Computed values

Calculations on the (100) face of K4Na2Si6O15 (C2/c) (half a plane of K termination above O) with DFT (r2SCAN) yield an energy of filled surface states above the top of the valence band of 0.14 eV and an azimuthally averaged tensile surface stress of -0.2 N/m. With DFT (r2SCAN), we obtain for the (001) surface of BaCu2Ge2O7 (Pnma) (ending in 2 O over 2 Cu) an energy of filled surface states above the top of the valence band of 0.17 eV, a surface LUMO depth below the bulk conduction band minimum of 0.44 eV and an azimuthally averaged tensile surface stress of -0.3 N/m. Calculations on the (201) face of As2Se3 (Pnma) (Se termination above As3Se3) with r2SCAN+rVV10 yield an energy of filled surface states above the top of the valence band of 0.16 eV and an azimuthally averaged tensile surface stress of 0.3 N/m. With DFT (r2SCAN), we obtain for the (010) surface of AlVMoO7 (Pnma) (ending in half a plane of O over half a plane of O, AlVMoO3, 2 O, 2 O and AlVMoO3) an energy of filled surface states above the top of the valence band of 0.40 eV and an azimuthally averaged tensile surface stress of 1.4 N/m.